Computed values

We ran phonons alone in r2SCAN, at 300 K on N4 O1 Ti4 (I4/m, no. 87) (spin-orbit: if heavy) and found that its intrinsic (phonon-limited) resistivity ρe-ph at room temperature (r²SCAN plus SOC correction, if any) is 29.44 micro-ohm cm and its r2SCAN electron mean free path at room temperature, including any spin-orbit correction is 5.2 nm.
When B5 Be1 Zr3 (P2/m, no. 10) is calculated with DFT-r2SCAN, the compression modulus is 219 GPa.
When Pt1 S1 Si1 (P213, no. 198) (temperature: 300) is calculated with DFT-HSE06, the HSE06 κph(300 K) along the crystallographic c axis from the Peierls–Boltzmann equation is 47.23 W/mK.
When In1 Ir1 Ru1 Zr1 (F-43m, no. 216) is calculated with r2SCAN+rVV10, the magnetization M is 0.00 μB/atom.